compound & theory & remark & reaction threshold energy from thermochemistry at 0 K [eV] \\
\hline
the gas-phase dissociative ionization e⁻ + Hf(NMe2)2(OH) → Hf(NMe2)2 + OH⁺ + 2 e⁻ & PBE0-D3(BJ)//ωB97X-D3(BJ) & not checked against measurements & 18.39 \\
gas-phase dissociative ionization e⁻ + Zr(NMe2)(OH) → Zr(NMe2)⁺ (rearranged) + OH + 2 e⁻ & ωB97M-V//ωB97X-D3(BJ) & not checked against measurements; a ground state's spin is unsure; spin-contaminated & 11.17 \\
gas-phase dissociative ionization e⁻ + BMe(OMe) → BMe + OCH3⁺ (rearranged) + 2 e⁻ & ωB97M-V//ωB97X-D3(BJ) & not checked against measurements & 11.71 \\
gas-phase ion-pair formation e⁻ + Co(OMe) → Co⁺ + OCH3⁻ + e⁻ & r²SCAN-D4//ωB97X-D3(BJ) & not checked against measurements; a ground state's spin is unsure & 9.50 \\